Formula; Space group; Theory; Bulk modulus B_0 [GPa]
beta-RuP4; P-1; r2SCAN+rVV10; 161
RbAlP; C2/m; r2SCAN+rVV10; 35
CdSb2; I4122; r2SCAN+rVV10; 36
Bi2O2(SO3); Pc; r²SCAN; 30
Ca3CdTe4; P-43m; r2SCAN+rVV10; 31
Cr4SiS8; F-43m; r2SCAN+U; 68
Y2MgS3; P-3m1; r²SCAN; 88
AlSe (aluminum monoselenide); R3m; r2SCAN+rVV10; 31